Computed values

With r²SCAN molecular dynamics, we obtain for the recoil ejection of HfF from the surface of a-HfO2, initially bare, with O swapped for 2 F at 7.5 nm⁻² (HfF pushed outward along the surface normal as a whole, 1 Hf-O and 5 Hf-F bonds to the substrate, Hf 2.21 Å under the highest atom, 1.19 nm² surface cell, 0 K) (remark: not checked against measurements; it probably comes clear as an ion, and the cost of making it neutral is counted; may be off, as the trajectory didn't conserve energy well; a learned potential made the glass; the threshold for a recoil of one of its atoms alone could be quite different) a recoil threshold Eth, Hf removed as HfF5 of 14.8 eV.
With binary-encounter-Bethe (BEB) theory on G0W0 levels//ωB97X-D3(BJ), we obtain for gaseous TiCpBr2 (name: dibromo(cyclopentadienyl)titanium) (remark: not checked against measurements) a total ionization cross section at an incident electron energy of 10 eV of 0.185 Å², a total ionization cross section at an incident electron energy of 12 eV of 1.78 Å², a total ionization cross section at an incident electron energy of 15 eV of 5.22 Å², a total ionization cross section at an incident electron energy of 20 eV of 10.7 Å², a total ionization cross section at an incident electron energy of 30 eV of 17.9 Å² and a total ionization cross section at an incident electron energy of 50 eV of 23.1 Å².
With LAK on r²SCAN geometries, we obtain for an O atom (neighbours Ga at 1.85 Å (which has 4 O), Ga at 2.13 Å (5 O), In at 2.22 Å (4 O), In at 2.61 Å (4 O); 2.95 Å from the defect) at an O vacancy with one H 2.4 Å away (charge 0; as H on metal; the missing O was bonded to 2 In, 1 Ga and 1 Zn; the metals nearest to the vacant site are In at 2.0 Å, In at 2.1 Å, Ga at 2.2 Å, Zn at 2.5 Å and Zn at 3.6 Å) in amorphous oxide with a metal composition of In:Ga:Zn = 1:3:2 (remark: not checked against measurements; a learned potential made the glass; this form is never the stable one in HSE06) a ¹⁷O Fermi contact term of -135 MHz, a smallest-magnitude principal value of the ¹⁷O hyperfine tensor of -123 MHz, a ¹⁷O hyperfine tensor eigenvalue of second-largest magnitude of -124 MHz and a principal value of A(¹⁷O) with the largest magnitude of -159 MHz.
With r²SCAN, we obtain for the VSi2/O/VSi2 stack ((0001)-oriented C40 leads, 7 O atoms/nm²) (stacking from bottom to top, close-packed rows parallel) (remark: this method missed its lab check; an idealized interface; the parted faces rebuild; a lower structure may exist) a work of separation W_sep at the weakest plane of 1.84 J m-2.
Calculations on the etch step COF2(g) → COF (near the surface, with no covalent bond to it) + F (on 3 Mo) (COF2 breaking its C-F bond) on monolayer MoS2 with one in 16 top-layer S atoms missing (1.40 nm² surface cell) with r²SCAN+rVV10 yield a ZPE(TS) − ZPE(adsorbed reactant) of -0.09 eV, a zero-point energy correction to the TS energy with respect to the isolated reactants of -0.08 eV, a zero-point energy correction to the adsorption energy prior to reaction of 0.01 eV and a ZPE correction to the reaction energy (separated reactants → product) of -0.08 eV.
With TASK on r²SCAN geometries, we obtain for R3m-phase InGaZnO4 doped on the In site at V/(V + In) = 11.1 at.% (1.4×10²¹ V atoms/cm³) (Ga/Zn layer-ordered crystal, periodic neutral dopants on Cs sites, pristine r2SCAN cell, no SOC) (remark: not checked against measurements; another form is close in energy, and other methods may prefer it; the relaxation didn't fully converge) a proportion of the CBM wavefunction residing on V of 2.5 % and a difference in conduction band edge energy between spin channels (minority minus majority) of 0.014 eV.
With r²SCAN, we obtain for a Zn atom (bonded to 4 O; 3.11 Å from the defect) at interstitial H (charge +1; as a hydroxyl; nearest metals Zn at 2.3 Å, Ga at 2.4 Å, Zn at 2.5 Å, Ga at 2.6 Å and Zn at 3.1 Å) in amorphous In-Ga-Zn oxide (In:Ga:Zn = 1:1:4) (remark: not checked against measurements; a learned potential made the glass; includes a lasting rearrangement of the glass; without the cell's charged background, about 0.2 eV higher per unit of positive charge; with the core hole its sign may differ) a Zn 1s BE shift (initial state only) vs. mean Zn BE of the defect-free film of 0.16 eV and an initial-state Zn 1s core-level binding energy shift relative to the same atom in the defect-free structure of 0.03 eV.
With r²SCAN, we obtain for a Zn atom (neighbours O at 1.89, 1.98 and 1.99 Å; nearest metal Zn at 2.72 Å; 2.09 Å from the defect) at an O vacancy (charge +2; the missing O was bonded to 1 Ga and 3 Zn; nearest metals Zn at 2.1 Å, Ga at 2.3 Å, Zn at 2.5 Å, Zn at 2.7 Å and Zn at 2.9 Å) in a-Ga-Zn-O (cation ratio Ga:Zn = 1:2) (remark: such values missed their lab check; a learned potential made the glass; includes a lasting rearrangement of the glass) a ⁶⁷Zn quadrupolar coupling constant C_Q of 39.1 MHz and an asymmetry parameter η of the electric field gradient tensor of 0.60.